With LDA, we obtain for a two-dimensional structure of ScNbS₂Se₂ (space group C2/m) (2 monolayers) a work function Φ of 6.00 eV.

Calculations on a (100)-oriented surface of WMo intermetallic (space group C2/m) (13.3 Å thick layer) with r2SCAN+SOC yield a work function Φ of 4.69 eV.